Crystal	Symmetry	Case	Functional	Remark	Result
wurtzite aluminum nitride	P63mc	substitutional Zn impurity at the Al site, net spin 2 μB at charge +1 and 1 μB at charge 0	HISS	such values missed their lab check	FWHM at 0 K of the luminescence from electron capture by a centre of charge +1 0.53 eV
4H-silicon carbide	-	Ir interstitial, net spin 1 μB at charge +2 and 0 μB at charge +1, in a metastable form at charge +2	DFT (r2SCAN)	one charge is never the lowest (negative U); such values missed their lab check	FWHM at 0 K of the luminescence from electron capture by a centre of charge +2 0.34 eV
diamond-cubic Ge	Fd-3m	Ag on Ge's site, net spin 0 μB at charge +1 and 1 μB at charge 0	HISS	the spin is unsure; a lower electronic state was found; such values missed their lab check	FWHM at 0 K of the luminescence from electron capture by a centre of charge +1 0.05 eV
beta-silicon nitride	-	Ge–vacancy complex (Ge_{Si}–V_{N}), on the N site with 3 Si neighbours at a mean 1.73 Å, net spin 1 μB at charge 0 and 0 μB at charge -1, in a metastable form at charge -1	hybrid DFT (HSE06)	such values missed their lab check	FWHM at 0 K of the luminescence from electron capture by a centre of charge 0 0.55 eV; full width at half maximum of the emission band at 0 K for hole capture at charge -1 0.55 eV
m-hafnia	-	C interstitial, net spin 1 μB at charge +1 and 0 μB at charge 0	DD-r2SCAN	such values missed their lab check	FWHM at 0 K of the luminescence from electron capture by a centre of charge +1 0.60 eV
diamond cubic silicon	Fd-3m	Ge-vacancy complex (Ge_{Si}–V_{Si}), net spin 0 μB at charge +2 and 1 μB at charge +1	DD-r2SCAN	such values missed their lab check	FWHM at 0 K of the luminescence from electron capture by a centre of charge +2 0.08 eV
wurtzite gallium(III) nitride	-	substitutional Pd impurity at the Ga site, net spin 3 μB at charge 0 and 2 μB at charge -1	hybrid DFT (HSE06)	such values missed their lab check	FWHM at 0 K of the luminescence from electron capture by a centre of charge 0 0.39 eV; full width at half maximum of the emission band at 0 K for hole capture at charge -1 0.38 eV
alpha-quartz silicon dioxide	P3221	As–vacancy complex (As_{Si}–V_{O}), net spin 1 μB at charge +2 and 0 μB at charge +1, in a metastable form at charge +1	hybrid DFT (HSE06)	it has rearranged away from the named sites; an unsure charge correction; such values missed their lab check	FWHM at 0 K of the luminescence from electron capture by a centre of charge +2 0.66 eV
orthorhombic disilicon dinitride oxide	Cmc21	substitutional Zn impurity at the Si site, net spin 1 μB at charge -1 and 0 μB at charge -2	HISS	such values missed their lab check	FWHM at 0 K of the luminescence from electron capture by a centre of charge -1 0.68 eV; full width at half maximum of the emission band at 0 K for hole capture at charge -2 0.61 eV
beta-gallium(III) oxide	-	C interstitial, net spin 0 μB at charge 0 and 1 μB at charge -1, in a metastable form at charge 0	DFT (r2SCAN)	a lower electronic state was found; one vibration describes it poorly; the host also self-traps holes; such values missed their lab check	full width at half maximum of the emission band at 0 K for hole capture at charge -1 0.47 eV
α-aluminum oxide	R-3c	Au interstitial, net spin 1 μB at charge +2 and 0 μB at charge +1	hybrid DFT (HSE06)	the same atoms are lower as another defect; it has rearranged away from the named sites; such values missed their lab check	FWHM at 0 K of the luminescence from electron capture by a centre of charge +2 0.60 eV; full width at half maximum of the emission band at 0 K for hole capture at charge +1 0.54 eV
zincblende SiGe	-	substitutional Nb impurity at the Si site, an ordered alloy, net spin 1 μB at charge 0 and 2 μB at charge -1	DFT (r2SCAN)	such values missed their lab check	FWHM at 0 K of the luminescence from electron capture by a centre of charge 0 0.06 eV; full width at half maximum of the emission band at 0 K for hole capture at charge -1 0.06 eV